Calculated properties

[HSE06] rutile (TiO2), Al incorporated on the Ti sublattice, charge 0, spin 1/2, about C1 symmetry, nucleus: Ti with 6 O at 1.82 to 2.16 Å, 2.16 Å from the atom with the most spin: principal titanium-47 hyperfine parameter closest to zero = 2.42 MHz, intermediate-magnitude principal value of the ⁴⁷Ti hyperfine tensor = 2.74 MHz, ⁴⁷Ti principal hyperfine coupling constant (largest in magnitude) = 3.10 MHz, core correction A_1c to the isotropic ⁴⁷Ti HFCC = -0.73 MHz